First-principles data

We ran r²SCAN on La2MgCN (space group Cmmm) ((1,1) superlattice) and found that its mean distance from C to its 6 nearest neighbours is 2.605 Å.